Within DFT-r2SCAN, Ge2SSe3 [#5] is found to have an ε(0) of 9.0.
F6HfRb2 [#164] was studied in DFT-PBE, where its ε(0) equals 9.6.
Within DFT-PBEsol, Ba2H3NO6 [P-62m] (+2.4% biaxial strain in the (0001) plane) is found to have an ε(0) of 11.5.
zinc-blende SZn [#216] (at 3 GPa) was studied in DFT-PBEsol, where its ε(0) equals 8.6. When SZn (sphalerite, F-43m) at ambient pressure is measured, the static permittivity is 8.3 (at 10^12 Hz).
zinc-blende CdTe [F-43m] (+1% uniaxial strain along [111], other dimensions held) was studied in DFT-PBEsol (remark: doubtful), where its ε(0) equals 12.7. As measured, unstrained CdTe (zincblende, F-43m) has a static permittivity of 10.2 (300 K).
antifluorite Li2S [Fm-3m] (-1% biaxial strain in the (001) plane) was studied in DFT-PBEsol, where its ε(0) equals 7.3.
anatase HfO2 was studied in DFT-PBEsol, where its ε(0) equals 12.8. When HfO2 (phase not stated) is measured, the static permittivity is 25 (gate dielectric).
Within DFT-PBE, Ge3O8Si [#65] (biaxial ε_∥ = +1.5%, (100) plane) is found to have an ε(0) of 16.2.
LiScO2 [I41/amd] was studied in DFT-PBEsol, where its ε(0) equals 24.0.
Within DFT-PBE, α-Al2O3 [R-3c] (at 15 GPa) is found to have an ε(0) of 9.6. When Al2O3 (hexagonal, R-3c) at ambient pressure is measured, the static permittivity is 9.4.
Within PBE+D3, fluorite-type BaF2 is found to have an ε(0) of 8.6. As measured, it has a static permittivity of 7.33 (cubic, at 2 MHz).
Within DFT-PBEsol, AgLuS2 [#166] is found to have an ε(0) of 25.4.
Within DFT-PBEsol, double perovskite Cs2AgInF6 [Fm-3m] is found to have an ε(0) of 9.4.
Within DFT-PBEsol, antifluorite Li2Te is found to have an ε(0) of 8.3.
α-MoNa2O4 (-1% uniaxial strain parallel to [001]) was studied in DFT-PBEsol, where its ε(0) equals 6.4. When unstrained MoNa2O4 (α, Fd-3m) is measured, the static permittivity is 4.1 (ceramic, at 13.394 GHz, sintered at 660 °C).
Within DFT-PBE, AuKO6Se [#149] (at 8 GPa) is found to have an ε(0) of 8.0.
Within DFT-PBEsol, Cl2Sr [#141] is found to have an ε(0) of 5.3. Experimentally, Cl2Sr (Fm-3m) has a static permittivity of 9.19 (298 K).
Al2AsGa2P3 [#38] (+1.2% uniaxial strain parallel to [010]) was studied in DFT-PBE, where its ε(0) equals 12.2.
Within DFT-PBE, GaN3Sc2 [#71] is found to have an ε(0) of 122.4.
15R-CSi (under biaxial strain of +1% in the (0001) plane, other dimensions fixed) was studied in DFT-PBEsol, where its ε(0) equals 10.7. Experimentally, unstrained CSi (15R, R3m) has a static permittivity of 9.66 (in the basal plane, 300 K).
Within DFT-PBEsol, GaI3O9 [P63] is found to have an ε(0) of 10.1.
anti-CdCl2-type Cs2O [R-3m] (-1.2% biaxial strain in the (0001) plane) was studied in DFT-r2SCAN, where its ε(0) equals 11.1.
Within DFT-PBEsol, orthorhombic InS (at 3 GPa) (remark: doubtful) is found to have an ε(0) of 27.0.
Within DFT-PBEsol, beta-N4Si3 is found to have an ε(0) of 8.2. As measured, it has a static permittivity of 7.9 (ceramic, hot-pressed, at 10 GHz).
AlGaLi2O4 [#12] was studied in DFT-PBEsol, where its ε(0) equals 13.4.
Ba2ZnMoO6 [Fm-3m] (at 16 GPa) was studied in DFT-r2SCAN, where its ε(0) equals 22.7.
Within DFT-PBE, B1 HLi is found to have an ε(0) of 14.7. Measurements on it find a static permittivity of 12.9 (table mostly at 300 K).
Within DFT-PBEsol, hexagonal LiO [#194] (-0.5% uniaxial strain parallel to [11-20]) is found to have an ε(0) of 8.9.
AlN2Sc [#12] (under biaxial strain of +3% in the (001) plane, other dimensions fixed) was studied in DFT-PBEsol, where its ε(0) equals 82.6.
WSeTe [P63mc] (+1.5% biaxial strain in the (0001) plane) was studied in PBE+D3(BJ) (remark: doubtful), where its ε(0) equals 15.8.
Within DFT-PBE, Al5As3P2 [#160] (biaxial ε_∥ = -1%, (0001) plane) is found to have an ε(0) of 11.0.
Within DFT-PBEsol, β-Ge3N4 (P63/m symmetry prior to optimization) is found to have an ε(0) of 10.1. When Ge3N4 (phase not stated) is measured, the static permittivity is 6.5 (film).